First-principles data

Rh(111) with an adatom, reaction Rh(acac)2* → Rh(acac)2(g) at the added Rh atom (originally bonded to 3 Rh), lateral cell area of 1.55 nm²
functional: r2SCAN+rVV10
remark: not checked against measurements; its electronic state is in doubt; r2SCAN+rVV10's magnetism here may be an artefact
desorption energy of the etch product: 4.43 eV

fluorinated monoclinic ZrO2(-111), with 18.0 F per nm², reaction ZrCl3* + F* → Zr vacancy + ZrFCl3(g) at a top Zr atom (originally bonded to already come out onto the surface, 6.4 Å from its site, and has 6 F), in a rebuilt form of the surface, 1.33 nm² cell
functional: HSE06-D3(BJ)//r2SCAN+rVV10
remark: not checked against measurements; the surface has many rebuilt forms, and lower ones may exist; the surface is metastable, as it has a lower form
desorption energy of the etch product: 2.43 eV

a-AlOF, reaction Al(Me2amd)* + 2 F* → Al vacancy + AlF2(Me2amd)(g) (Me2amd = N,N'-dimethylacetamidinate) at a top Al atom (originally bonded to 4 F and 2 O), rebuilt surface structure, A_cell = 1.39 nm²
functional: HSE06-D3(BJ)//r2SCAN+rVV10
remark: not checked against measurements; one site of one small amorphous model
desorption energy of the etch product: 5.24 eV

NiCl₂ (101̄4) surface, reaction Ni(dmae)2* → Ni vacancy + Ni(dmae)2(g) (dmae = 2-dimethylaminoethoxide) at a top Ni atom (originally bonded to 5 Cl), lateral cell area of 1.44 nm²
functional: r2SCAN+rVV10
remark: not checked against measurements; another spin state is close in energy
desorption energy of the etch product: 4.11 eV

chlorinated m-HfO₂(1̄11) with 9.2 Cl/nm², reaction Hf(C2H5)2* + 2 Cl* → Hf vacancy + HfCl2(C2H5)2(g) at a top Hf atom (originally bonded to 4 O and 3 Cl), lateral cell area of 1.31 nm²
functional: r2SCAN+rVV10
remark: not checked against measurements; includes the strain of a crowded layer; may include a rearrangement of the surface
desorption energy of the etch product: 1.83 eV

α-AlF3(11-20), reaction Al(acac)* + 2 F* → Al vacancy + AlF2(acac)(g) at a top Al atom (originally bonded to 5 F), 1.39 nm² cell
functional: ωB97M-V//r2SCAN+rVV10
remark: not checked against measurements
desorption energy of the etch product: 4.42 eV

amorphous ZrF4, reaction ZrCl* + 3 F* → Zr vacancy + ZrF3Cl(g) at a top Zr atom (originally bonded to 6 F), 1.39 nm² cell
functional: rev-vdW-DF2//r2SCAN+rVV10
remark: not checked against measurements; one site of one small amorphous model
desorption energy of the etch product: 2.34 eV

Ir(111) with an adatom, reaction Ir(HCOO)* → Ir(HCOO)(g) at the added Ir atom (originally bonded to 3 Ir), 1.59 nm² cell
functional: rev-vdW-DF2//r2SCAN+rVV10
remark: not checked against measurements; another spin state is close in energy
desorption energy of the etch product: 6.26 eV

HfF₄ (100) surface, reaction Hf(PMe3)* + 4 F* → Hf vacancy + HfF4(PMe3)(g) at a top Hf atom (originally bonded to 6 F), lateral cell area of 1.52 nm²
functional: ωB97M-V//r2SCAN+rVV10
remark: not checked against measurements
desorption energy of the etch product: 4.49 eV

Cu(111) with an adatom, reaction Cu(acac)2* → Cu(acac)2(g) at the added Cu atom (originally bonded to 3 Cu), lateral cell area of 1.37 nm²
functional: RPBE//r2SCAN+rVV10
remark: not checked against measurements; crowded by its periodic images
desorption energy of the etch product: -1.07 eV

HfF₄(100) with one added HfF₄ unit, reaction Hf(acac)3* + F* → HfF(acac)3(g) at the added Hf atom (originally bonded to 6 F), lateral cell area of 1.52 nm²
functional: r2SCAN+rVV10
remark: not checked against measurements; a state may be metastable; crowded by its periodic images
desorption energy of the etch product: 3.70 eV

CoCl₂ (101̄4) surface, reaction CoBr2* → Co vacancy + CoBr2(g) at a top Co atom (originally bonded to 5 Cl), lateral cell area of 1.49 nm²
functional: RPBE//r2SCAN+rVV10
remark: not checked against measurements
desorption energy of the etch product: 0.74 eV

bare hexagonal La2O3(0001), reaction La(acac)3* + 3 H* (on O) → La vacancy holding 3 H + La(acac)3(g) at a top La atom (originally bonded to 6 O), 1.20 nm² cell
functional: ωB97M-V//r2SCAN+rVV10
remark: not checked against measurements; a state may be metastable; crowded by its periodic images
desorption energy of the etch product: 4.66 eV

ScF₃(100), fivefold site, reaction ScBr3* → Sc vacancy + ScBr3(g) at a top Sc atom (originally bonded to 5 F), lateral cell area of 1.62 nm²
functional: ωB97M-V//r2SCAN+rVV10
remark: not checked against measurements; a state may be metastable; the vacancy's form may be peculiar to r2SCAN+rVV10
desorption energy of the etch product: 5.30 eV

bare (100) facet of MgO, reaction Mg(OCH3)2* + 2 H* (on O) → Mg vacancy holding 2 H + Mg(OCH3)2(g) at a top Mg atom (originally bonded to 5 O), lateral cell area of 1.41 nm²
functional: ωB97M-V//r2SCAN+rVV10
remark: not checked against measurements; a state may be metastable
desorption energy of the etch product: 3.79 eV

fluorinated Y₂O₃(111) surface of the bixbyite phase at a F coverage of 3.1 nm⁻², reaction Y(acac)* + 2 F* → Y vacancy + YF2(acac)(g) at a top Y atom (originally bonded to 3 O and 3 F), lateral cell area of 1.94 nm²
functional: ωB97M-V//r2SCAN+rVV10
remark: not checked against measurements; a state may be metastable
desorption energy of the etch product: 7.93 eV

Ru(0001) with an adatom, reaction Ru(hfac)2* → Ru(hfac)2(g) at the added Ru atom (originally bonded to 3 Ru), lateral cell area of 1.57 nm²
functional: RPBE//r2SCAN+rVV10
remark: not checked against measurements
desorption energy of the etch product: 0.22 eV

Co(0001) with an adatom, reaction Co(CO)3* → Co(CO)3(g) at the added Co atom (originally bonded to 3 Co), 1.31 nm² cell
functional: r2SCAN+rVV10
remark: not checked against measurements; a state may be metastable
desorption energy of the etch product: 3.78 eV

fluorinated hexagonal wurtzite (P6_3mc) ZnO(101̄0) with 11.9 F/nm², reaction Zn(DME)* + 2 F* → Zn vacancy + ZnF2(DME)(g) (DME = 1,2-dimethoxyethane) at a top Zn atom (originally bonded to 4 F and 1 O), lateral cell area of 1.34 nm²
functional: RPBE//r2SCAN+rVV10
remark: not checked against measurements; the surface is metastable, as it has a lower form
desorption energy of the etch product: 0.97 eV

fluorinated α-Al2O3(0001), with 10.2 F per nm², reaction Al(NH3)2* + 3 F* → Al vacancy + AlF3(NH3)2(g) at a top Al atom (originally bonded to 3 F and 3 O), in a rebuilt form of the surface, 1.37 nm² cell
functional: HSE06-D3(BJ)//r2SCAN+rVV10
remark: not checked against measurements; a state may be metastable; the starting site has a lower form; the surface has many rebuilt forms, and lower ones may exist
desorption energy of the etch product: 5.09 eV

MgF2(110), reaction Mg* + 2 F* → Mg vacancy + MgF2(g) at a top Mg atom (originally bonded to 5 F), 1.58 nm² cell
functional: rev-vdW-DF2//r2SCAN+rVV10
remark: not checked against measurements
desorption energy of the etch product: 5.42 eV

bare β-Ga2O3(010), reaction GaCl3(py)* + 3 H* (on O) → Ga vacancy holding 3 H + GaCl3(py)(g) (py = pyridine) at a top Ga atom (originally bonded to 3 O), 1.37 nm² cell
functional: ωB97M-V//r2SCAN+rVV10
remark: not checked against measurements; a state may be metastable; the surface is metastable, as it has a lower form
desorption energy of the etch product: 3.10 eV

ZnF₂ (110) surface, reaction Zn(C2H5)* + F* → Zn vacancy + ZnF(C2H5)(g) at a top Zn atom (originally bonded to 5 F), lateral cell area of 1.65 nm²
functional: rev-vdW-DF2//r2SCAN+rVV10
remark: not checked against measurements; a state may be metastable
desorption energy of the etch product: 1.74 eV

Mo(110) with an adatom, reaction Mo(CO)* → Mo(CO)(g) at the added Mo atom (originally bonded to 4 Mo), lateral cell area of 1.75 nm²
functional: r2SCAN+rVV10
remark: not checked against measurements
desorption energy of the etch product: 6.77 eV

SrF2(111), reaction Sr(Me2amd)2* → Sr vacancy + Sr(Me2amd)2(g) (Me2amd = N,N'-dimethylacetamidinate) at a top Sr atom (originally bonded to 7 F), 1.29 nm² cell
functional: ωB97M-V//r2SCAN+rVV10
remark: not checked against measurements
desorption energy of the etch product: 5.04 eV

GaF3(01-12) with one added GaF3 unit, reaction GaCl2* + F* → GaFCl2(g) at the added Ga atom (originally bonded to 6 F), 2.01 nm² cell
functional: RPBE//r2SCAN+rVV10
remark: not checked against measurements
desorption energy of the etch product: 0.59 eV

fluorinated (1̄11)-oriented slab of monoclinic ZrO₂ with 18.0 × 10¹⁴ fluorine atoms per cm², reaction Zr(hfac)* + 3 F* → Zr vacancy + ZrF3(hfac)(g) at a top Zr atom (originally bonded to already come out onto the surface, 6.4 Å from its site, and has 6 F), rebuilt surface structure, A_cell = 1.33 nm²
functional: rev-vdW-DF2//r2SCAN+rVV10
remark: not checked against measurements; the surface has many rebuilt forms, and lower ones may exist; the surface is metastable, as it has a lower form
desorption energy of the etch product: 2.25 eV

fluorinated bixbyite In2O3(111), with 3.4 F per nm², reaction In(C2H5)3* → In vacancy + In(C2H5)3(g) at a top In atom (originally bonded to 3 O and 3 F), 1.78 nm² cell
functional: rev-vdW-DF2//r2SCAN+rVV10
remark: not checked against measurements; a state may be metastable
desorption energy of the etch product: 1.14 eV

LaCl₃ (101̄0) surface, reaction La(CO)* + 3 Cl* → La vacancy + LaCl3(CO)(g) at a top La atom (originally bonded to 8 Cl), lateral cell area of 1.96 nm²
functional: rev-vdW-DF2//r2SCAN+rVV10
remark: not checked against measurements
desorption energy of the etch product: 4.48 eV

CaF₂ (111) surface, reaction Ca(CH3)2* → Ca vacancy + Ca(CH3)2(g) at a top Ca atom (originally bonded to 7 F), lateral cell area of 1.52 nm²
functional: HSE06-D3(BJ)//r2SCAN+rVV10
remark: not checked against measurements
desorption energy of the etch product: 5.67 eV

YF₃ (010) surface, reaction Y(HCOO)* + 2 F* → Y vacancy + YF2(HCOO)(g) at a top Y atom (originally bonded to 8 F), lateral cell area of 1.66 nm²
functional: ωB97M-V//r2SCAN+rVV10
remark: not checked against measurements
desorption energy of the etch product: 6.41 eV

fluorinated anatase TiO₂(101), with 10.3 F per nm², reaction TiCl3* + F* → Ti vacancy + TiFCl3(g) at a top Ti atom (originally bonded to 4 O and 2 F), lateral cell area of 1.16 nm²
functional: rev-vdW-DF2//r2SCAN+rVV10
remark: not checked against measurements; a state may be metastable
desorption energy of the etch product: 1.69 eV